First-principles data

a cubic TbZn(111)/rhombohedral Sb(0001) junction was studied in r2SCAN+rVV10, where its work of separation equals 2.19 J/m², its smallest cross-interface atomic separation equals 2.85 Å and its contact potential difference Φ(film) − Φ(substrate) equals -1.68 eV.

an orthorhombic Nb3B4(001)/cubic Rh(111) junction was studied in r2SCAN+rVV10, where its work of separation equals 5.34 J/m², its smallest cross-interface atomic separation equals 2.51 Å and its contact potential difference Φ(film) − Φ(substrate) equals -1.14 eV.

Within r2SCAN+rVV10, a tetragonal CaHCl(001)/cubic Si(100) junction is found to have a work of separation of 0.374 J/m², a smallest cross-interface atomic separation of 3.52 Å and a potential step due to the interface dipole of 0.214 eV.

a cubic LaZn(100)/cubic TiC(100) junction was studied in r2SCAN+rVV10, where its work of separation equals 2.43 J/m², its smallest cross-interface atomic separation equals 1.99 Å and its contact potential difference Φ(film) − Φ(substrate) equals -0.419 eV.

a monoclinic Bi2In4S9(001)/tetragonal CuInSe2(110) junction was studied in r2SCAN+rVV10, where its work of separation equals 0.840 J/m², its smallest cross-interface atomic separation equals 2.26 Å and its potential step due to the interface dipole equals -0.0430 eV.

a rhombohedral Ga2O3(10-11)/hexagonal MgTe(10-10) junction was studied in r2SCAN+rVV10, where its work of separation equals 1.27 J/m², its smallest cross-interface atomic separation equals 1.95 Å and its potential step due to the interface dipole equals -0.619 eV.

Ia-3 In2O3(100) on P-421m BaSe3(001) was studied in r2SCAN+rVV10, where its work of separation equals 0.957 J/m², its smallest cross-interface atomic separation equals 2.62 Å and its potential step due to the interface dipole equals 0.424 eV.

a hexagonal Hf3Al3C5(0001)/orthorhombic HfGe2(010) junction was studied in r2SCAN+rVV10, where its work of separation equals 2.80 J/m², its smallest cross-interface atomic separation equals 2.50 Å and its contact potential difference Φ(film) − Φ(substrate) equals -1.85 eV.

a hexagonal MgB2(10-11)/tetragonal CoSn2(110) junction, coincidence cell 3 was studied in r2SCAN+rVV10, where its work of separation equals 1.74 J/m², its smallest cross-interface atomic separation equals 1.95 Å and its contact potential difference Φ(film) − Φ(substrate) equals -0.926 eV.

P63mc BeO(10-10) on I4/mmm Ba3In2O6(001) was studied in r2SCAN+rVV10, where its work of separation equals 1.60 J/m², its smallest cross-interface atomic separation equals 1.70 Å and its potential step due to the interface dipole equals 2.61 eV.

Ir(001) in contact with Ca-terminated CaZrO3(010) was studied in r2SCAN+rVV10 (remark: this method failed a lab check: a work of adhesion's change between two substrates), where its work of separation equals 1.49 J/m², its min(W_sep, 2γ_metal) equals 1.49 J/m² and its Young's contact angle equals 126 °.

Within r2SCAN+rVV10, a tetragonal NbPd3(001)/cubic Au(100) junction is found to have a work of separation of 3.72 J/m², a smallest cross-interface atomic separation of 2.67 Å and a contact potential difference Φ(film) − Φ(substrate) of -0.361 eV.